DFT results

α-Ga2O3 (R-3c), interstitial H, charge +1
functional: GGA-PBEsol
on-site force constant of H (softest direction): 3.0 eV/Å²
on-site force constant of H (intermediate direction): 5.9 eV/Å²
on-site force constant of H (stiffest direction): 29.1 eV/Å²

amorphous HfO2 film surface with an areal OH density of 6.7/nm², reaction O-H* + MoCl5 → O-MoCl4* + HCl at a full inhibitor layer of 3-hexyne (bound by hexyne + H* → C6H11*; 2.5 per nm²), cell footprint 1.19 nm²
functional: rev-vdW-DF2//r2SCAN+rVV10
remark: not checked against measurements; an unconfirmed saddle; one patch of a glass that a learned potential made
transition-state energy (relative to the separated reactants): 0.32 eV
shift of the transition-state energy by the inhibitor (inhibited less uninhibited surface, each at its best site): 1.96 eV

PtSi (Pnma, No. 62), freestanding 0.76-nm-diameter nanowire oriented along the [001] direction, 18 atoms/cell, cell formula Pt9Si9
functional: PBEsol on rescaled r2SCAN geometries
remark: not checked against measurements; partly reconstructed from the ideal cut
excess energy over the bulk crystal (0 K): 0.913 eV/atom
excess energy per nominal surface area (0 K): 1.86 J/m²

clean (111) surface of platinum, one impact of a neutral 14.3 eV Xe atom, target at 0 K, bombarded at 45° to the normal, line of incidence 0.44 and 1.89 Å from two Pt atoms in the top surface plane, depth zero at the highest host atom, negative on the vacuum side
functional: r2SCAN molecular dynamics
remark: one trajectory, not a mean
gain in potential energy (at 1.3 fs): -0.07 eV
gain in potential energy (at 16.5 fs): -0.11 eV
gain in potential energy (at 30.6 fs): -0.11 eV
gain in potential energy (at 44.8 fs): 0.03 eV
gain in potential energy (at 59.1 fs): 0.78 eV
gain in potential energy (at 74 fs): 2.48 eV

substitutional N on the O site in amorphous Ga-Zn-O (Ga:Zn = 2:1), at an O site with original bond lengths of 1.84 and 1.88 Å (Ga–O) and 1.96 Å (Zn–O), EF at the CBM, relative to ½N2 and ½O2
functional: DD-PBE0
remark: a learned potential made the glass; not checked against measurements, and a related check on crystals missed; one site in one model
formation energy (charge +1): 6.97 eV
formation energy (charge -1): 2.58 eV

third transition state in the aqueous cleavage of the Si-N bond of Si(OH)2-NH in the ring Si(OH)2NH(SiH2NH)3 (a cluster model of silicon nitride) by water, 3 further explicit waters, in pure water, associative path; at this point: Si-N breaks
functional: ωB97M-V/SMD//B3LYP-D4
Si-N Wiberg bond order (bond to the leaving group): 0.22
intrinsic atomic orbital charge on the central Si: 1.84 e
intrinsic atomic orbital charge on the leaving N: -0.98 e

reaction Ru(PhEt)* → Ru(cyclo[C(CHCH3)CHCHCHCHCH])* + H* on Ru(0001), PhEt: ethylbenzene
functional: optB88-vdW//rev-vdW-DF2
remark: the same calculation in rev-vdW-DF2 missed its lab check
activation barrier from the adsorbed reactant: 0.90 eV

gaseous BMe3(NH3)⁺, doublet, cation of: amminetrimethylboron
functional: ωB97X-D3(BJ)
Hirshfeld charge on the B atom: 0.19 e
least positive Hirshfeld charge on one methyl ligand: 0.01 e
most positive Hirshfeld charge on one methyl ligand: 0.27 e
Hirshfeld charge on the ammine ligand: 0.53 e
Hirshfeld spin population on the B atom: 0.15
lowest Hirshfeld spin population on one methyl ligand: 0.07

the aqueous oxidation of the Ge-H bond of GeH(SiH3)F-H (a cluster model of SiGe) by peracetic acid, 3 further explicit waters, etchant at 1 mol/L, multistep oxidation
functional: ωB97M-V/C-PCM//B3LYP-D4
remark: this method missed its lab check
Gibbs energy of the reactant complex relative to the separated reactants (25 °C): 22.4 kJ/mol
Gibbs energy of the intermediate relative to the separated reactants (adduct, 25 °C): 24.6 kJ/mol
Gibbs energy of the product complex relative to the separated reactants (25 °C): -365.3 kJ/mol

In-Ga-Zn oxide (amorphous, 1:3:2 metal atomic ratio), O atom (bonded to 2 Ga and 1 Zn; to 2 Ga and 2 Zn without the defect; 3.82 Å from the defect) at an O vacancy (charge +2; the missing O was bonded to 1 In, 1 Ga and 1 Zn; nearest metals Zn at 1.7 Å, Ga at 2.0 Å, In at 2.3 Å, Ga at 2.6 Å and Ga at 2.8 Å)
functional: LAK on r2SCAN geometries
remark: such values missed their lab check; a learned potential made the glass
quadrupole coupling C_Q of ¹⁷O: 5.05 MHz

perovskite SrTiO3 with 1 Hf for Ti in 4 formula units, (110) film at 0% biaxial strain, space group P1
functional: r2SCAN+rVV10
remark: not checked against measurements; for one orientation of the dopants
effective coordination number of Hf: 6
largest displacement of Hf from its ideal site: 0.03 Å
mean bond length of Ti: 1.949 Å
shortest bond of Ti: 1.870 Å
effective coordination number of Ti: 5.8
largest displacement of Ti from its ideal site: 0.12 Å

In2O3 in the amorphous phase, O atom (bonded to 4 In; 3.48 Å from the defect) at interstitial H (charge +1; as a hydroxyl; nearest metals In at 2.5 Å, In at 2.6 Å, In at 2.7 Å, In at 2.7 Å and In at 2.7 Å)
functional: HSE06 on r2SCAN geometries
remark: such values missed their lab check; a learned potential made the glass
quadrupole coupling C_Q of ¹⁷O: -2.52 MHz

dissociative electron attachment to gas-phase BCl(OH)2 forming OH⁻ and BCl(OH)
functional: ωB97M-V//ωB97X-D3(BJ)
remark: not checked against measurements
thermochemical threshold energy at 0 K: 4.64 eV

second TS of NH3-promoted hydrolytic Si–N bond scission in aqueous Si(NH2)2F-NHSiH3 (a molecular model of silicon nitride), 3 further explicit waters, etchant at 1 mol/L, associative path; at this point: H transfer
functional: B3LYP-D4/C-PCM
Si-N distance (bond to the leaving group): 1.742 Å
magnitude of the imaginary frequency: 1010 cm-1

gaseous SeMe(nPr)
functional: PBE0-D3(BJ)
shortest Se-C distance (centre to ligand): 1.941 Å
longest Se-C distance (centre to ligand): 1.953 Å
intrinsic atomic orbital charge on the central Se: 0.13 e
Bader charge on the central Se: 0.16 e

gas-phase dissociation Nb(NtBu)H3 → NbH3 + NtBu
functional: ωB97M-V//ωB97X-D3(BJ)
remark: not checked against measurements; unsure, as CCSD(T) disagrees; a structure keeps a stray imaginary mode
bond dissociation energy at 0 K: 5.77 eV

second intermediate in the aqueous cleavage of the Si-F bond of SiF3-F by HO2⁻ (keeping its O-O bond), 3 further explicit waters, etchant at 1 mol/L, associative path; at this point: adduct
functional: ωB97M-V/SMD//B3LYP-D4
Si-F Wiberg bond order (bond to the leaving group): 0.53
intrinsic atomic orbital charge on the central Si: 1.98 e
intrinsic atomic orbital charge on the leaving F: -0.64 e

SiHBr2 + H channel of gas-phase SiH2Br2 dissociation
functional: B2GP-PLYP-D3(BJ)//ωB97X-D3(BJ)
remark: not checked against measurements
bond dissociation energy at 0 K: 3.70 eV

gaseous Ir(OMe)2, name: dimethoxoiridium
functional: B2GP-PLYP-D3(BJ)//ωB97X-D3(BJ)
remark: a ground state's spin is unsure
electronic energy of the quartet relative to the doublet: 0.30 eV

F adsorbed on clean Cu(111), coverage 27.3 nm⁻², reaction F(g) → F(surface), simulation cell with a 0.66 nm² cross-section parallel to the surface
functional: RPBE//r2SCAN+rVV10
remark: r2SCAN+rVV10 missed its lab check; a rebuilt layer, which a real surface needn't reach
mean reaction energy (from zero up to this coverage): -3.17 eV

InGaZnO4 in the amorphous phase, Ga atom (bonded to 4 O; 3.11 Å from the defect) at interstitial H (charge -1; as H on metal; nearest metals Ga at 1.6 Å, Zn at 1.8 Å, Zn at 2.9 Å, Ga at 3.1 Å and Zn at 3.5 Å)
functional: r²SCAN
remark: not checked against measurements; a learned potential made the glass; usually not the lowest form at this charge; includes a lasting rearrangement of the glass; without the cell's charged background, about 0.2 eV higher per unit of positive charge; with the core hole its sign may differ
initial-state Ga 1s binding-energy shift (relative to its element's mean in the defect-free film): -0.29 eV
initial-state Ga 1s binding-energy shift (relative to the same atom without the defect): -0.20 eV

gaseous Co(NH2NH)(tmeda)Cl, tmeda: tetramethylethylenediamine
functional: ωB97M-V//ωB97X-D3(BJ)
ground-state spin multiplicity: 4

substrate-free Hf0.5Zr0.5O2 film with a thickness of 6 cation layers, cut parallel to the (001) plane of the polar Pca21 crystal, P ∥ c, alternating Hf/Zr planes, 1 × (OH⁻ on the P+ face, H⁺ on the P− face) adsorbed per 26 Å²
functional: r2SCAN+rVV10
remark: not checked against measurements
mean bond length of O bound to 2 cations (at the polarization's negative face): 2.01 Å
mean Bader charge of O bound to 2 cations (at the polarization's negative face): -1.24 e
mean bond length of O bound to 3 cations (at the polarization's negative face): 2.17 Å
mean Bader charge of O bound to 3 cations (at the polarization's negative face): -1.35 e
mean bond length of OH bound to 2 cations (at the polarization's negative face): 2.18 Å
mean Bader charge of OH bound to 2 cations (at the polarization's negative face): -0.68 e

diamond cubic Si (Fd-3m), B on Si's site next to interstitial Fe, charge +1, spin 2, about Cs symmetry, nucleus: Si with 4 Si at 2.36 to 2.40 Å and 1 Fe at 2.87 Å, 2.87 Å from the atom with the most spin, mean of 2 alike
functional: HSE
remark: the isotropic part lacks core polarization
principal ²⁹Si hyperfine value (smallest in size): -5.35 MHz
principal ²⁹Si hyperfine value (middle in size): -5.50 MHz
principal ²⁹Si hyperfine value (largest in size): -7.25 MHz